Simulation summary

compound & case & theory & remark & stable charge state q at E$_F$ = E$_V$ (Si$_{0.75}$Ge$_{0.25}$) [e] & stable charge state at the CBM of Si$_{0.75}$Ge$_{0.25}$ [e] \\
\hline
Pt on Si's site near the interface of pseudomorphic Si0.75Ge0.25 on Si(001) & 2.1 Å into the Si0.75Ge0.25 from interface 1, at a site bonded to 4 Si & HISS & one site in one model; shallow levels aren't counted & 1 & -1 \\
normal Si–Si bond plus one extra F atom near the interface of SiO$_2$ with Si$_{0.75}$Ge$_{0.25}$(001) pseudomorphically strained to Si & 1.5 Å into the Si0.75Ge0.25 from interface 1 & DFT-HSE06 & one site in one model; shallow levels aren't counted; the passivant doesn't stay bonded at the defect; the defect moves or rebonds away from this site; its depth differs with its charge & 1 & -1 \\
a Ge vacancy near the interface of HfO2/SiO2 on Si0.75Ge0.25(001) strained to Si & 7.3 Å into the Si0.75Ge0.25 from interface 4, the lower (001) face of Si0.75Ge0.25 against SiO2, at a site bonded to 1 Ge + 3 Si & HISS & one site in one model; shallow levels aren't counted; a nearby site is lower; a lower state of another sort isn't counted; the defect moves or rebonds away from this site & 1 & -2 \\